DFT results

crystal & space group & method & result & expt. \\
\hline
KMo2AsTe & P-6m2, #187 & r2SCAN+rVV10 & density 4.97 g/cm3; decomposition energy (negative if stable) 175 meV/atom; E_coh 4.12 eV per atom; DOS(E_F) 0.63 per eV per atom & - \\
CdCl2-type CoCl2 & - & r2SCAN+rVV10 & density 3.51 g/cm3; decomposition energy (negative if stable) -230 meV/atom; E_coh 3.61 eV per atom & density = 3.37 g/cm³ (298 K), cohesive energy = 3.47 eV per atom \\
Cu2FeVO4 & C2/m, #12 & r2SCAN+U & density 5.45 g/cm3; decomposition energy (negative if stable) 29 meV/atom & - \\
RbTaF6 & P63/mmc, #194 & DFT-r2SCAN & density 3.02 g/cm3; E_coh 5.24 eV per atom & - \\
AuNO3 & I-42m, #121 & r2SCAN+rVV10 & density 5.80 g/cm3; decomposition energy (negative if stable) 131 meV/atom; E_coh 3.50 eV per atom & - \\
RuBe2 & P-62m, #189 & DFT-PBE & density 6.19 g/cm3; decomposition energy (negative if stable) 340 meV/atom; E_coh 4.72 eV per atom; DOS(E_F) 0.53 per eV per atom & - \\
α-ThCl4 & - & r2SCAN+rVV10 & density 4.71 g/cm3; decomposition energy (negative if stable) -365 meV/atom; E_coh 4.91 eV per atom & density = 4.64 g/cm³ (tetragonal); ThCl4 (I41/amd): cohesive energy = 4.75 eV per atom (heats of formation) \\
PdGeF8 & Imm2, #44 & DFT-r2SCAN & density 4.68 g/cm3; decomposition energy (negative if stable) 26 meV/atom; E_coh 3.42 eV per atom & - \\
WCl3 & Pm-3m, #221 & r2SCAN+rVV10 & density 4.30 g/cm3; E_coh 3.74 eV per atom & WCl3 (R-3): cohesive energy = 4.08 eV per atom (heats of formation) \\
AuI & P-31m & r2SCAN+rVV10 & density 7.89 g/cm3; E_coh 2.62 eV per atom & AuI (P42/ncm): density = 8.25 g/cm³ (293 K, pycnometry), cohesive energy = 117.4 kcal/mol (298 K) \\
KCa2(HPO4)(H2PO4)3·2H2O & P1 & DFT-r2SCAN & density 2.37 g/cm3; decomposition energy (negative if stable) 1 meV/atom; E_coh 4.63 eV per atom & - \\
CaPrCoO4 & I4mm & r2SCAN+U & density 6.03 g/cm3; decomposition energy (negative if stable) 21 meV/atom & - \\